According to HSE06-D3(BJ)//r²SCAN+rVV10, the etch step (*NH)SiF2(CH3) + HF(g) → *NH2 + SiF3(CH3)(g) (HF breaking the last Si-N back bond) on (101)-oriented α-cristobalite SiO2 with 4.9 single surface silanol groups per square nanometer (1.63 nm² cell) (remark: r2SCAN+rVV10 missed its lab check on barriers) has an activation barrier (from the adsorbed state) of 0.55 eV, a transition-state energy (relative to the separated reactants) of 0.07 eV, a reverse barrier (from the adsorbed products) of 1.01 eV and an overall barrier (largest rise from any state to a later one, desorption included) of 0.55 eV.